crystal & space group & case & functional & volume per atom [Å³ per atom] \\
\hline
Sc4InGaC2 & P-6m2 & - & r2SCAN & 17.9 \\
Mo$_{2}$PtNi & P4/mmm & - & rMS-RPBEl & 14.0 \\
V$_{2}$Nb$_{4}$C$_{3}$ & P$\bar{3}$m1 & - & r2SCAN+SOC & 13.1 \\
ScAl$_{2}$N$_{3}$ & I$\bar{4}$m2 & -0.75% axial strain in the [100] direction & GAM & 11.9 \\